Simulation summary

- [Fe(H₂O)₆]²⁺ in aqueous solution, octahedral coordination, spin multiplicity 5: B3LYP-D4/C-PCM with 12 explicit outer waters average Fe–OH₂ bond length 2.172 Å, average number of HBs donated to the outer solvating waters 11.7, ⟨nHB⟩ accepted from outer-shell waters 2.7